First-principles data

With HISS, we obtain for interstitial O in amorphous Ga2O3 (at a site where it rests at charge 0 as a peroxide ion, with O bonded to Ga at 1.95 Å, Ga at 1.97 Å, and O bonded to Ga at 1.91 Å, Ga at 2.03 Å) (remark: a learned potential made the glass; not checked against measurements, and a related check on crystals missed; one site in one model) a (0/−2) CTL below the CBM of 1.94 eV and a (0/−2) CTL above the VBM of 2.71 eV.